Computed values

LDA run on NiMn [P4/mmm], on the lattice of PtMn finished: net spin moment = 0.00 μB per atom